DFT results

r2SCAN+rVV10 predicts that InGaBi in P21/m has a reflectance at a wavelength of 450 nm of 83 %, a reflectance at a wavelength of 550 nm of 82 %, a reflectance at a wavelength of 633 nm of 80 % and a reflectance at a wavelength of 650 nm of 81 %. r²SCAN gives Au1 N1 Sc1 Ti2 in P4/mmm, no. 123 a reflectance at a wavelength of 450 nm of 52 %, a reflectance at a wavelength of 550 nm of 51 %, a reflectance at a wavelength of 633 nm of 49 % and a reflectance at a wavelength of 650 nm of 50 %. r²SCAN gives orthorhombic SrCu<sub>3</sub>In<sub>3</sub> in Pmmn, no. 59 a reflectance at a wavelength of 450 nm of 60 %, a reflectance at a wavelength of 550 nm of 55 %, a reflectance at a wavelength of 633 nm of 69 % and a reflectance at a wavelength of 650 nm of 71 %. r²SCAN gives monoclinic Y<sub>3</sub>Zr<sub>2</sub>TaN<sub>6</sub> in C2/m, no. 12 a reflectance at a wavelength of 450 nm of 8 %, a reflectance at a wavelength of 550 nm of 72 %, a reflectance at a wavelength of 633 nm of 83 % and a reflectance at a wavelength of 650 nm of 84 %. r²SCAN gives monoclinic YAu<sub>11</sub>Ga in C2/m, no. 12 a reflectance at a wavelength of 450 nm of 50 %, a reflectance at a wavelength of 550 nm of 63 %, a reflectance at a wavelength of 633 nm of 69 % and a reflectance at a wavelength of 650 nm of 70 %. r²SCAN predicts that Y2ScCu4Ge2Si2 in Immm has a reflectance at a wavelength of 450 nm of 47 %, a reflectance at a wavelength of 550 nm of 46 %, a reflectance at a wavelength of 633 nm of 51 % and a reflectance at a wavelength of 650 nm of 51 %. r²SCAN predicts that ZrAl3-type Pd<sub>3</sub>Tl in I4/mmm, no. 139 has a reflectance at a wavelength of 450 nm of 56 %, a reflectance at a wavelength of 550 nm of 63 %, a reflectance at a wavelength of 633 nm of 67 % and a reflectance at a wavelength of 650 nm of 68 %. r²SCAN predicts that orthorhombic Y<sub>4</sub>Ni<sub>3</sub>Pt in Pmm2, no. 25 has a reflectance at a wavelength of 450 nm of 53 %, a reflectance at a wavelength of 550 nm of 56 %, a reflectance at a wavelength of 633 nm of 57 % and a reflectance at a wavelength of 650 nm of 58 %. r²SCAN predicts that monoclinic AgAu<sub>5</sub> in Cm, no. 8 has a reflectance at a wavelength of 450 nm of 48 %, a reflectance at a wavelength of 550 nm of 58 %, a reflectance at a wavelength of 633 nm of 87 % and a reflectance at a wavelength of 650 nm of 90 %. r²SCAN gives trigonal LaMgPt<sub>2</sub>Zn<sub>2</sub> in P-3m1, no. 164 a reflectance at a wavelength of 450 nm of 43 %, a reflectance at a wavelength of 550 nm of 61 %, a reflectance at a wavelength of 633 nm of 64 % and a reflectance at a wavelength of 650 nm of 63 %. r²SCAN predicts that monoclinic Pd<sub>6</sub>AuSn<sub>2</sub> in C2/m, no. 12 has a reflectance at a wavelength of 450 nm of 45 %, a reflectance at a wavelength of 550 nm of 56 %, a reflectance at a wavelength of 633 nm of 63 % and a reflectance at a wavelength of 650 nm of 64 %. r²SCAN predicts that tetragonal CrFe<sub>2</sub>GaC in P4/mmm, no. 123 has a reflectance at a wavelength of 450 nm of 43 %, a reflectance at a wavelength of 550 nm of 46 %, a reflectance at a wavelength of 633 nm of 50 % and a reflectance at a wavelength of 650 nm of 50 %.